DFT results

At the PBEsol level, Zn at the fcc Cu Σ5 (310)[001] symmetric tilt GB (one solute atom per 0.81 nm²) (remark: only its sign in r2SCAN was checked against measurements) shows a ΔW_sep per solute atom (Rice-Wang), as-cleaved solute site, negative for embrittlement of -0.07 eV.
According to RPBE, F at the Σ17 (530)[001] symmetrical tilt grain boundary in body-centred cubic Mo (one solute atom per 0.87 nm²) (remark: only its sign in r2SCAN was checked against measurements) has a ΔW_sep per solute atom (Rice-Wang), as-cleaved solute site, negative for embrittlement of -3.17 eV.